Compound; Theory; Remark; Segregation energy relative to the same defect in bulk TiN (negative = favourable) [eV]
diffusion of the N self-interstitial along the Σ17 (410)[001] symmetric tilt grain boundary in rock-salt TiN; PBEsol; not checked against measurements; -4.19